First-principles data

With DFT (PBEsol), we obtain for Cu3As in P63/mmc (remark: doubtful: the cell is unstable against strain in DFT) an elastic constant C11 of 54.30 GPa, an elastic constant C12 of 249.6 GPa, an elastic constant C13 of 69.16 GPa, an elastic constant C33 of 244.2 GPa and an elastic constant C44 of 19.09 GPa.

Calculations on Co in I4/mmm with PET-OMat-S (machine-learned potential) (remark: doubtful: the cell is unstable against strain in DFT) yield an elastic constant C11 of 159.1 GPa, an elastic constant C12 of 218.3 GPa, an elastic constant C13 of 147.8 GPa, an elastic constant C33 of 268.8 GPa and an elastic constant C44 of 125.8 GPa.

With EAM (force field), we obtain for PtTi in Pm-3m, no. 221 (with the lattice vectors of CoTi) an elastic constant C11 of 237.8 GPa, an elastic constant C12 of 287.3 GPa and an elastic constant C44 of 103.9 GPa.

Calculations on Ba3PbO in Pm-3m, no. 221 (with the lattice vectors of Sr3PbO) with DFT (r2SCAN) (remark: doubtful: two programs disagree under PBEsol) yield an elastic constant C11 of 141.5 GPa and a longitudinal speed of sound in a polycrystal of 4.153 km/s.

Calculations on Fe5Pd3Pt2 in R-3m with MACE-MPA-0 (machine-learned potential) yield an elastic constant C11 of 228.1 GPa, an elastic constant C12 of 162.3 GPa, an elastic constant C13 of 87.78 GPa, an elastic constant C33 of 266.8 GPa and an elastic constant C44 of -26.89 GPa.

Calculations on ZrSi4Ge5 in I-4m2, no. 119 with PET-OMAD-S (machine-learned potential) yield an elastic constant C11 of 116.4 GPa, an elastic constant C12 of 33.22 GPa, an elastic constant C13 of 61.60 GPa, an elastic constant C33 of 121.3 GPa and an elastic constant C44 of -6.83 GPa.

Calculations on Ag in Fm-3m with DFT (PBEsol) (remark: doubtful) yield an elastic constant C11 of 144.3 GPa, a Poisson's ratio (Hill average) of 0.366 and a longitudinal speed of sound in a polycrystal of 3.935 km/s. In experiments on it, the C11 is 122 GPa (cubic, 298 K), the Poisson's ratio is 0.36 (polycrystal, 298 K) and the longitudinal speed of sound is 3600 m/s, or 3.6 km/s (typical value).

Calculations on C15 Mg2La with PET-OMAD-S (machine-learned potential) yield an elastic constant C11 of 54.43 GPa, an elastic constant C12 of 24.49 GPa and an elastic constant C44 of -1.03 GPa.

Calculations on cubic Ag2O in Pn-3m with LDA+U yield an elastic constant C11 of 103.9 GPa, an elastic constant C12 of 102.7 GPa and an elastic constant C44 of -4.07 GPa.

Calculations on ordered SnS0.5Se0.5 in R-3m, no. 166 (with the lattice vectors of Ge2SSe) with PET-OMat-S (machine-learned potential) yield an elastic constant C11 of 163.5 GPa, an elastic constant C12 of 86.17 GPa, an elastic constant C13 of 129.6 GPa, an elastic constant C33 of 109.7 GPa and an elastic constant C44 of 79.42 GPa.

Calculations on CoPt in Pm-3m, no. 221 with AM05 (remark: doubtful: the cell is unstable against strain in DFT) yield an elastic constant C11 of 126.4 GPa, an elastic constant C12 of 301.0 GPa and an elastic constant C44 of 148.1 GPa.

Calculations on BaAl2ZrO6 in P4/mmm, no. 123 with rigid-ion Morse (force field) yield an elastic constant C11 of 230.0 GPa, an elastic constant C12 of 232.2 GPa, an elastic constant C13 of 137.8 GPa, an elastic constant C33 of 315.4 GPa and an elastic constant C44 of 106.5 GPa.